Simulation summary

r2SCAN run on Au6Si (space group P4/mmm, no. 123) finished: electronic DOS in a window of about ±0.4 eV centered on the Fermi energy = 0.305 states/eV per atom
N12 run on Ta13W3 (space group Amm2), neutral Ta vacancy (site 3 of 7), 32-atom cell finished: electronic DOS in a window of about ±0.4 eV centered on the Fermi energy = 1.107 states/eV per atom
PBEsol run on Ba3Sr2Sb3 (space group P63/mcm, no. 193) finished: electronic DOS in a window of about ±0.4 eV centered on the Fermi energy = 0.478 states/eV per atom
PBEsol run on IrNiSi (space group F-43m, no. 216), point defect Sb_Si, 1 in 8 finished: electronic DOS in a window of about ±0.4 eV centered on the Fermi energy = 0.398 states/eV per atom
OFR2 run on Ta2ReS5Se (space group Cm, no. 8) finished: electronic DOS in a window of about ±0.4 eV centered on the Fermi energy = 0.411 states/eV per atom
HSE06 run on Fe3Pt4PdNi4 (space group Pm, no. 6), neutral point defect Pt_Ni (next to 4 Fe, 2 Ni, 2 Pd and 4 Pt), 24-atom cell finished: electronic DOS in a window of about ±0.4 eV centered on the Fermi energy = 0.285 states/eV per atom, near-EF spin polarization = -27.61 %, net spin magnetization integrated over the cell = 31.93 Bohr magnetons, largest atomic spin magnetic moment = 3.700 Bohr magnetons
HSE06 run on HfPtNiZn (space group I-4m2, no. 119) finished: electronic DOS in a window of about ±0.4 eV centered on the Fermi energy = 0.294 states/eV per atom
r2SCAN run on Hf4AuGeN2 (space group P-6m2, no. 187), point defect As_Au, 1 in 4 finished: electronic DOS in a window of about ±0.4 eV centered on the Fermi energy = 0.354 states/eV per atom
PBEsol run on RhPtSi (space group F-43m), neutral Pt-on-Rh antisite, 48-atom cell finished: electronic DOS in a window of about ±0.4 eV centered on the Fermi energy = 0.302 states/eV per atom
PBEsol run on EuRh3B (space group R-3m, no. 166) finished: electronic DOS in a window of about ±0.4 eV centered on the Fermi energy = 2.042 states/eV per atom, near-EF spin polarization = 70.56 %, largest atomic spin magnetic moment = 6.413 Bohr magnetons
r2SCAN+SOC run on Mg4CuGa (space group I422) finished: electronic DOS in a window of about ±0.4 eV centered on the Fermi energy = 0.345 states/eV per atom
mBEEF run on Ba2F5 (space group Ibam, no. 72), point defect Cl_F (site 2 of 3), 10% Cl finished: electronic DOS in a window of about ±0.4 eV centered on the Fermi energy = 0.358 states/eV per atom